First-principles data

According to transition-state theory on r²SCAN+rVV10, the reaction [C2H3O2]* + MoF6 → F* + [C2H3O2]MoF5 at a full inhibitor layer of acetic acid (bound by AcOH + OH* → C2H3O2* + H2O; 3.4 per nm²), less one molecule per cell, on amorphous SiO2 with 4.1 OH per nm² (1.45 nm² cell, gas at 10 Pa) (remark: not checked against measurements; from a constrained structure, not a true saddle; one patch of a glass that a learned potential made; the slab has a lower form; with estimated vibrations) has a log10 of the site-normalized net reaction rate in s⁻¹ at 250 °C, with competing channels neglected of -3.6, a log10 of the site-normalized net reaction rate in s⁻¹ at 400 °C, with competing channels neglected of -2.7 and a log10 of the site-normalized net reaction rate in s⁻¹ at 550 °C, with competing channels neglected of -2.2.
At the transition-state theory on HSE06-D3(BJ)//r²SCAN+rVV10 level, the reaction O-H* + benzaldehyde → O-(benzaldehyde·H)* on amorphous Al$_2$O$_3$ with 7.2×10¹⁴ OH/cm² (1.11 nm² periodic slab, gas held at 10 Pa) (remark: r2SCAN+rVV10 missed its lab check on sticking probabilities; a higher saddle may lie on the way; no saddle was found; one patch of a glass that a learned potential made; other bonds change too; the path is probably at a poor site; the product can fall back, so it assumes a further step that takes 1 s; the slab has a lower form) shows a log10 of the site-normalized net reaction rate in s⁻¹ at 150 °C, with competing channels neglected of -3.6, a log10 of the site-normalized net reaction rate in s⁻¹ at 250 °C, with competing channels neglected of -5.8, a log10 of the site-normalized net reaction rate in s⁻¹ at 350 °C, with competing channels neglected of -7.4 and a log10 of the site-normalized net reaction rate in s⁻¹ at 450 °C, with competing channels neglected of -8.5.
According to transition-state theory on rev-vdW-DF2//r²SCAN+rVV10, the reaction N-H* + HfCl4 → N-HfCl3* + HCl at a full inhibitor layer of HCOOH (bound by HCOOH + NH2* → CHO2* + NH3; 4.3 per nm²) on amorphous Si$_3$N$_4$ with 4.3 NH$_2$ and 4.3 NH per 100 Å² of surface (1.16 nm² periodic slab, gas held at 10 Pa) (remark: not checked against measurements; its edge-sharing tetrahedra may be unusually reactive; one patch of a glass that a learned potential made; the slab has a lower form; with estimated vibrations) has a log10 of the site-normalized net reaction rate in s⁻¹ at 150 °C, with competing channels neglected of -7.4, a log10 of the site-normalized net reaction rate in s⁻¹ at 250 °C, with competing channels neglected of -3.7 and a log10 of the site-normalized net reaction rate in s⁻¹ at 350 °C, with competing channels neglected of -2.7.
According to transition-state theory on HSE06-D3(BJ)//r²SCAN+rVV10, the reaction C4H12NSi* + H2 → C4H13NSi + H* at a full inhibitor layer of bis(dimethylamino)dimethylsilane (bound by SiMe2(NMe2)2 + H* → SiC4H12N* + C2H7N; 1.7 per nm²) on amorphous HfO2 with 6.7 OH per nm² (1.19 nm² cell, gas at 10 Pa) (remark: r2SCAN+rVV10 missed its lab check on layers' densities and losses; from a constrained structure, not a true saddle; one patch of a glass that a learned potential made; with estimated vibrations) has a log10 of the site-normalized net reaction rate in s⁻¹ at 150 °C, with competing channels neglected of -30.1, a log10 of the site-normalized net reaction rate in s⁻¹ at 250 °C, with competing channels neglected of -24.0, a log10 of the site-normalized net reaction rate in s⁻¹ at 350 °C, with competing channels neglected of -19.8 and a log10 of the site-normalized net reaction rate in s⁻¹ at 450 °C, with competing channels neglected of -16.8.
According to transition-state theory on r²SCAN+rVV10, the reaction Zr(NMe2)4 → C8H23N4Zr* + H* (by C-H scission; Zr(NMe2)4 = tetrakis(dimethylamido)zirconium) at a full inhibitor layer of butanethiol (bound by BuSH → C4H9* + S* + ½ H2; 2.7 per nm²), less one molecule per cell, on clean W(110) (1.48 nm² periodic slab, gas held at 10 Pa) (remark: not checked against measurements; assumes that the H is carried off; from a constrained structure, not a true saddle; its electronic state is in doubt; other bonds change too; the top may be a constrained point on the way into the layer; with estimated vibrations) has a log10 of the site-normalized net reaction rate in s⁻¹ at 150 °C, with competing channels neglected of 4.1, a log10 of the site-normalized net reaction rate in s⁻¹ at 250 °C, with competing channels neglected of 2.8 and a log10 of the site-normalized net reaction rate in s⁻¹ at 350 °C, with competing channels neglected of 1.2.
At the transition-state theory on optB88-vdW//r²SCAN+rVV10 level, the reaction [C6H17N2Si]* + Ru(EtCp)2 → EtCp* + [C6H17N2Si]Ru(EtCp)* (Ru(EtCp)2 = bis(ethylcyclopentadienyl)ruthenium) at a full inhibitor layer of bis(dimethylamino)dimethylsilane (bound by SiMe2(NMe2)2 → SiC6H17N2* + ½ H2; 1.9 per nm²) on clean Ru(0001) (1.57 nm² periodic slab, gas held at 10 Pa) (remark: not checked against measurements; a structure isn't fully relaxed; from a constrained structure, not a true saddle; the final products' energy is unknown; with estimated vibrations) shows a log10 of the site-normalized net reaction rate in s⁻¹ at 150 °C, with competing channels neglected of -45.0, a log10 of the site-normalized net reaction rate in s⁻¹ at 250 °C, with competing channels neglected of -36.7 and a log10 of the site-normalized net reaction rate in s⁻¹ at 350 °C, with competing channels neglected of -31.0.